cubic RbPbI3 in Pm-3m by GGA-PBEsol (remark: without LO-TO splitting) => top zone-centre optical mode 89 cm⁻¹
SnSb2Te4, two-dimensional structure, +0.8% biaxial strain in its plane by GGA-PBE (remark: without LO-TO splitting) => top zone-centre optical mode 160 cm⁻¹
cubic In2O in Pn-3m by r²SCAN (remark: without LO-TO splitting) => top zone-centre optical mode 324 cm⁻¹
orthorhombic W2Ag in Fmmm by PET-OMAD-S (machine-learned potential) (remark: without LO-TO splitting) => top zone-centre optical mode 182 cm⁻¹
ferroelectric NaNO2, +1.6% uniaxial strain along [010], other dimensions held by GGA-PBEsol (remark: without LO-TO splitting) => top zone-centre optical mode 1334 cm⁻¹; vs observed: unstrained NaNO2 (ferroelectric, Imm2): highest zone-centre phonon 1320 cm⁻¹ (298 K, nu1 internal mode, A1; only TO frequencies listed)
tetragonal Co2FeMg in P4/mmm by MACE-MPA-0 (machine-learned potential) (remark: without LO-TO splitting) => top zone-centre optical mode 286 cm⁻¹
B5P3As2 in R3m, +1.5% uniaxial strain along [0001] by GGA-PBEsol (remark: without LO-TO splitting) => top zone-centre optical mode 771 cm⁻¹
GeSc2Se2Te2 in Imm2 by PET-OMat-S (machine-learned potential) (remark: without LO-TO splitting) => top zone-centre optical mode 237 cm⁻¹
trigonal YScAl2O6 in P-3m1 by SevenNet-0+D3(BJ) (machine-learned potential) (remark: without LO-TO splitting) => top zone-centre optical mode 823 cm⁻¹
trigonal ScGa3O6 in P-3m1 by MACE-MPA-0 (machine-learned potential) (remark: without LO-TO splitting) => top zone-centre optical mode 653 cm⁻¹
monoclinic AgCu3Ni2Sn2 in Pm by SevenNet-l3i5 (machine-learned potential) (remark: without LO-TO splitting) => top zone-centre optical mode 210 cm⁻¹
cubic Li2TaNbO6 in Fm-3m by GGA-PBEsol (remark: without LO-TO splitting) => top zone-centre optical mode 977 cm⁻¹